Ag1 C1 N1 O1 in P2_1/m, substitutional Ta impurity at the Ag site, on 1 of 8 sublattice sites | HSE06+D3(BJ) | calculated energy gap between occupied and unoccupied states 1.094 eV | total spin magnetic moment of the cell 2 μ_B | largest on-site spin moment 0.767 μ_B